DFT results

| crystal | symmetry | case | theory | remark | formation energy [eV/atom] | experimental value |
|---|---|---|---|---|---|---|
| Zn4STe3 | P3m1 | - | PBEsol | - | -0.44 | - |
| CaLaYCu6 | P6/mmm | - | PBEsol | - | -0.14 | - |
| CdHgSeTe | P3m1 | - | r²SCAN | - | -0.41 | - |
| ZrTiVTe6 | Cm | - | MS-B86bl | not the ground state; doubtful: it includes the strain energy of another functional's geometry | -0.66 | - |
| SrCu2PF8 | P-1 | - | TM | doubtful: it includes the strain energy of another functional's geometry | -2.09 | - |
| YCd4 | Pmma | - | LDA | doubtful: it includes the strain energy of another functional's geometry | -0.26 | - |
| IrCu7 | P4/mmm | - | PBEsol | - | 0.06 | - |
| Hf3CoNi2Si3 | P3m1 | - | PBEsol | - | -0.36 | - |
| Ni5Si | Cmmm | - | r²SCAN | doubtful: it includes the strain energy of another functional's geometry | -0.27 | - |
| Pb3ZnSeTe3 | P3m1 | - | r²SCAN | - | -0.39 | - |
| NaHS (sodium sulfhydrate) | P4/nmm | - | RPA@r²SCAN | - | -0.87 | NaHS (R-3m): formation enthalpy -0.817 eV/atom (298 K) |
| BaYAlO4 | Imma | - | r²SCAN | - | -3.20 | - |
| NbCrB2 | Amm2 | - | RPA@r²SCAN | - | -0.59 | - |
| Cd2InTaO6 | R3 | - | HSE06 | - | -1.89 | - |
| Ti3N4 (trititanium tetranitride) | Pnma | - | MACE-MPA-0 (machine-learned potential) | - | -1.39 | - |
| Zn5Te2SSe2 | P1 | ordering with P1 symmetry, 39% of pairs unlike | vdW-DF-cx | doubtful: it includes the strain energy of another functional's geometry | -0.57 | - |